Simulation summary

Within r2SCAN ΔSCF on HSE06 geometries, an O atom (bonded to 2 Ga at 1.94 to 2.12 Å, 1 Zn at 2.05 Å and 1 In at 2.18 Å; 6.6 Å into the amorphous InGaZnO4 from the interface) in a stack of a-SiO2 on a-InGaZnO4 (remark: atoms' shifts narrowly missed their lab check; one small model of the interface) is found to have an O 1s core-electron binding energy shift (ΔCEBE), with the a-InGaZnO4 interior average set to zero of 0.29 eV. An O atom (bonded to 2 Si at 1.62 to 1.63 Å with an angle of 132°; 4.6 Å into the amorphous Si4O5N2 from the interface) in a stack of Si4O5N2 on Si(001) was studied in HSE06 ΔSCF (remark: atoms' shifts narrowly missed their lab check; one small model of the interface), where its O 1s core-electron binding energy shift (ΔCEBE), with the a-Si4O5N2 interior average set to zero equals -0.01 eV. An O atom (bonded to 4 Hf at 2.12 to 2.29 Å; 4.1 Å into the amorphous HfO2 from the electrode's outer plane) in a stack of amorphous HfO2 film with TaN(001) top and bottom electrodes was studied in LAK ΔSCF on r2SCAN geometries (remark: atoms' shifts narrowly missed their lab check; one small model of the interface; the shift's zero is unsure by a few tenths of an eV), where its O 1s XPS chemical shift referenced to the average binding energy of amorphous HfO2 sites 3 to 5.5 Å from the metal equals 0.20 eV. A defect pair of silicon-site zirconium and an interstitial lithium atom in low quartz (SiO2) (charge +1, atom: O with 1 Si at 1.63 Å, 1 Li at 1.97 Å and 1 Zr at 1.99 Å, 2.0 Å from the defect) was studied in r2SCAN ΔSCF (remark: such values missed their lab check), where its O 1s core-level binding energy shift from the defect-free crystal equals 0.39 eV, its initial-state contribution to the O 1s core-level shift relative to the perfect crystal equals 0.99 eV and its ΔE_B(O 1s) due to final-state effects (vs. the pristine host) equals -0.60 eV. Within HSE06 ΔSCF on r2SCAN geometries, an O atom (of a hydroxyl; neighbours Ga at 1.97 Å (which has 4 O), In at 2.23 Å (5 O), In at 2.58 Å (6 O); H at 0.993 Å; 0.99 Å from the defect) at interstitial H (charge -1; as a hydroxyl; nearest metals Ga at 2.3 Å, Ga at 2.5 Å, In at 2.7 Å, In at 2.9 Å and Ga at 2.9 Å) in a-InGaZnO4 (cooling rate 3 K/ps) (remark: a learned potential made the glass; it may ionize in a larger cell; metals trap two of the electrons, and in HSE06 such forms are almost never as stable as charge +1; includes a lasting rearrangement of the glass; without the cell's charged background, about 0.2 eV higher per unit of positive charge) is found to have a XPS chemical shift ΔE_b of the O 1s level relative to its mean in the defect-free film of 1.53 eV. An O atom (neighbours Zn at 1.93 Å (which has 4 O), Zn at 1.93 Å (4 O), In at 2.01 Å (4 O); 2.78 Å from the defect) at an O vacancy holding one H (charge +1; as H on metal; the missing O was bonded to 3 In; nearest metals In at 2.1 Å, In at 2.2 Å, In at 2.9 Å, In at 3.5 Å and Zn at 3.6 Å) in amorphous oxide of In and Zn in the atomic ratio 1:5 was studied in LAK ΔSCF on r2SCAN geometries (remark: not checked against measurements; a learned potential made the glass; without the cell's charged background, about 0.2 eV higher per unit of positive charge), where its XPS chemical shift ΔE_b of the O 1s level relative to its mean in the defect-free film equals -0.11 eV. An O atom (neighbours Ga at 1.82 Å (which has 4 O), Ga at 1.94 Å (3 O), Ga at 1.96 Å (5 O); 2.8 Å from the defect) at an O vacancy (charge 0; the missing O was bonded to 3 Ga; nearest metals Ga at 1.5 Å, Ga at 1.7 Å, Ga at 2.7 Å, Zn at 3.1 Å and Zn at 3.2 Å) in amorphous oxide of Ga and Zn in the atomic ratio 1:1 was studied in HSE06 ΔSCF on r2SCAN geometries (remark: not checked against measurements; a learned potential made the glass), where its XPS chemical shift ΔE_b of the O 1s level relative to its mean in the defect-free film equals 0.14 eV. An O atom (neighbours Ga at 1.85 Å (which has 4 O), Ga at 1.92 Å (5 O), Zn at 1.99 Å (4 O)) in a-InGaZnO (In:Ga:Zn = 2:1:2) (no defects, quench #3) was studied in r2SCAN ΔSCF (remark: not checked against measurements; a learned potential made the glass), where its XPS chemical shift ΔE_b of the O 1s level relative to its mean in the defect-free film equals 0.01 eV.